Simulation summary

## Ba-Ca compound BaCa (space group P4/nmm, tetragonal), (100) slab, 11.7 Å film
DFT-HSE06 results
remark: doubtful: it includes the strain energy of another functional's geometry
surface energy γ: 0.4 J/m^2

## platinum gallium silicide PtGaSi (space group F4̄3m, cubic), silicon-site antimony, 1 in 8
DFT-HSE06 results
DOS within ~0.4 eV of E_F: 0.253 states/eV per atom

## lithium barium aluminum sulfide LiBa₂AlS₄ (space group P2₁/m, monoclinic), sulfur-site phosphorus (site 1 of 3), 1 in 16
DFT-HSE06 results
calculated E_LUMO − E_HOMO: 1.468 eV
net magnetic moment of the simulation cell (spin only): 1 Bohr magnetons
highest spin moment of any atom: 0.439 Bohr magnetons

## Ra2LuSbO6 (space group Fm-3m), Ba substituting for Ra, 1 in 8
DFT-r2SCAN results
lattice parameter a: 8.444 Å
⟨d_NN⟩ (dopant site, 12-fold coordination): 2.969 Å
ΔV/V (per-atom volumes): -0.412 %

## In3GaAl2N4P2 (space group C2)
SevenNet-l3i5 (machine-learned potential) results
mean atomic volume: 16 Å³ per atom

## Ca5Au2 (space group C2/c)
DFT-r2SCAN results
DOS within ~0.4 eV of E_F: 0.776 states/eV per atom

## AlB2-type tantalum diboride, boron-site oxygen, 1 in 16
SevenNet-l3i5 (machine-learned potential) results
substitutional energy: 0.7 eV

## SnC₂Si₅ (space group P4̄2m, tetragonal)
DFT-r2SCAN results
DOS within ~0.4 eV of E_F: 0.344 states/eV per atom

## BaCaAg2As2 (space group P-3m1), Pb substituting for Ag, 1 in 8
DFT-HSE06 results
calculated E_LUMO − E_HOMO: 0.000 eV

## In₄GaTe₃Se₂ (space group R3̄m, rhombohedral)
SG4 results
remark: doubtful
DOS within ~0.2 eV of E_F: 0.469 states/eV per atom

## Zr-Ru-Sn compound ZrRu₂Sn (space group Fm3̄m, cubic)
r²SCAN+SOC results
DOS within ~0.4 eV of E_F: 0.200 states/eV per atom

## magnesium selenite (MgSeO₃) (space group Pnma, orthorhombic), (100) slab, 5.9 Å film
DFT-HSE06 results
calculated E_g^dir: 4.957 eV

## zirconium platinum germanide ZrPtGe (space group Pnma, orthorhombic), (001) slab, 3.8 Å film
DFT (LDA) results
vacuum work function: 4.0 eV

## Au-Ga compound AuGa₂, thin (111)-oriented layer, about 10 Å thick, with Zn for the outermost Ga
DFT-PBEsol results
calculated energy band gap: 0.0 eV

## cesium calcium cadmium iodide Cs₂CaCdI₆ (space group P3̄m1, trigonal), (101̄0) slab, 14.3 Å film
r²SCAN+D4 results
ionisation energy: 5.7 eV

## (100) TiSiC₂ surface (space group P4̄m2, tetragonal), 11.1 Å film
HSE12s results
electron affinity χ: 3.7 eV